Calculated properties

tetragonal Ti3NiAgAl (I4/mmm, #139) / DFT-HSE06 / calculated band gap: 0.00 eV
BaIrGa2 (P63/mmc), (10-10) surface, 11.1 Å film / vdW-DF-cx (remark: doubtful: it includes the strain energy of another functional's geometry) / surface energy: 1.21 J/m²
Fe2Pd3Ni (C2/m), (100) surface, 11.8 Å film / BEEF-vdW / density of states within about 0.2 eV of the Fermi level: 0.810 states/eV per atom / spin polarisation near the Fermi level: -63.20 % / largest spin moment on one atom: 3.208 μB
Rh4Sn3As (Pm), Pt substituting for Rh (next to 1 As, 2 Rh and 5 Sn), 1 in 16 / DFT-PBEsol / density of states within about 0.4 eV of the Fermi level: 0.414 states/eV per atom
Bi2Sb4S3Te6 (Cm), sheet, 1 layer / rVV10 / cleavage energy: 0.40 J/m²
rhombohedral Pt2NiGe4 (R-3m, #166), neutral germanium vacancy (VGe) (6-fold site), simulation box of 28 atoms / DFT-PBEsol / density of states within about 0.4 eV of the Fermi level: 0.389 states/eV per atom
NiAu2 (I4/mmm), (110) surface, 6.0 Å film / DFT-r2SCAN (remark: doubtful: it includes the strain energy of another functional's geometry) / surface energy: 1.38 J/m²
monoclinic Fe2Ir (C2/m, #12) / DFT-r2SCAN / net magnetic moment: 2.16 μB per atom
Na5H4F (C2/m), (100) surface, 9.7 Å film / HISS / electron affinity: 1.70 eV
tetragonal CaCo2As2 (P4/nmm, #129) / optPBE-vdW / calculated band gap: 0.00 eV
orthorhombic SrRu2Ge2 (Fddd, #70) / r²SCAN+SOC / formation energy: -0.55 eV per atom
triclinic Sn2S3Te (P1, #1), neutral interstitial oxygen (O_i), simulation box of 24 atoms / rVV10 / density of states within about 0.4 eV of the Fermi level: 0.254 states/eV per atom